PBEsol+D3(BJ) predicts that the (001) facet of P5Sb in P2_1/m (10.8 Å film) (remark: doubtful: the gap is so narrow that the bands may be crossed or inverted) has a theoretical E_gap of 0.12 eV.

DFT (r2SCAN) predicts that the (010) facet of Cu2F6La in C2/m (4.1 Å film) has a theoretical E_gap of 0.00 eV.

hybrid DFT (HSE06) predicts that the (110) facet of Al3Fe2Ir in P4/mmm (6.2 Å film) has a theoretical E_gap of 0.00 eV.

hybrid DFT (HSE06) predicts that the (100) facet of ordered Ga0.5Al0.5As0.5Sb0.5 in Pmm2 (10.5 Å film) has a theoretical E_gap of 1.00 eV.

DFT-PBEsol predicts that CaMgO2 in Pmmn has a theoretical E_gap of 4.26 eV.

HISS predicts that the (11-20) facet of BrCuINa in P3m1 (10.8 Å film) has a theoretical E_gap of 3.80 eV.

BLYP gives the (11-20) facet of GaIO6Pb in P312 (7.8 Å film) a theoretical E_gap of 2.11 eV.

DFT (LDA) predicts that the (100) facet of ScSnSr in P4/nmm (9.5 Å film) has a theoretical E_gap of 0.00 eV.

HISS gives InPd in C2/m a theoretical E_gap of 0.00 eV. When InPd (B2, Pm-3m) is measured, the band gap is 0 eV (a metal, no gap).

HISS predicts that the (11-20) facet of C2InSZr4 in P-6m2 (8.4 Å film) has a theoretical E_gap of 0.00 eV.

hybrid DFT (HSE06) gives the (100) facet of B4Nb3 in Immm (7.8 Å film) a theoretical E_gap of 0.00 eV. In experiments on bulk B4Nb3 (Immm), the band gap is 0 eV (metallic, no gap).

hybrid DFT (HSE06) gives the (001) facet of alpha-digallium tetrabromide in Pnna (15.0 Å film) a theoretical E_gap of 4.14 eV.

hybrid DFT (HSE06) predicts that a slab cut parallel to the (100) plane of AuIn3 (about 10 Å thick, with Cu for the outermost In) has a theoretical E_gap of 0.00 eV.

LDA (VWN) gives Mo2Zn in P-3m1 a theoretical E_gap of 0.00 eV.

hybrid DFT (HSE06) predicts that the (110) facet of TiVZn4 in P4/mmm (3.8 Å film) has a theoretical E_gap of 0.00 eV.

hybrid DFT (HSE06) gives Au4Cu in I4/m a theoretical E_gap of 0.00 eV.